DFT results

HSE06 run on cubic Y2O3, hydrogen-hydrogen pair (H_i–H_i), charge +1, spin 1/2, about C1 symmetry, nucleus: Y with 6 O at 2.28 to 2.30 Å and 1 H at 2.44 Å, 2.44 Å from the atom with the most spin (remark: this charge is never the stable one; the isotropic part lacks core polarization) finished: ⁸⁹Y hyperfine A-tensor eigenvalue of smallest magnitude = 8.36 MHz, ⁸⁹Y hyperfine A-tensor eigenvalue of second-largest magnitude = 9.17 MHz, ⁸⁹Y principal hyperfine coupling constant (largest in magnitude) = 9.21 MHz
HSE06 run on AlN, beryllium-yttrium pair (Be_Al–Y_Al), charge 0, spin 1/2, about C1 symmetry, nucleus: Y with 5 N at 2.13 to 2.87 Å, part of the defect, 2.19 Å from the atom with the most spin (remark: the isotropic part lacks core polarization) finished: ⁸⁹Y hyperfine A-tensor eigenvalue of smallest magnitude = -27.6 MHz, ⁸⁹Y hyperfine A-tensor eigenvalue of second-largest magnitude = -28.0 MHz, ⁸⁹Y principal hyperfine coupling constant (largest in magnitude) = -64.2 MHz
HSE06 run on hexagonal La2O3 (space group P-3m1, No. 164), strontium-yttrium pair (Sr_La–Y_La), charge 0, spin 1/2, about C1 symmetry, nucleus: Y with 6 O at 2.21 to 2.47 Å, part of the defect, 2.42 Å from the atom with the most spin (remark: a lower, rearranged state exists; the isotropic part lacks core polarization) finished: ⁸⁹Y hyperfine A-tensor eigenvalue of smallest magnitude = 10.2 MHz, ⁸⁹Y hyperfine A-tensor eigenvalue of second-largest magnitude = 10.5 MHz, ⁸⁹Y principal hyperfine coupling constant (largest in magnitude) = 11.3 MHz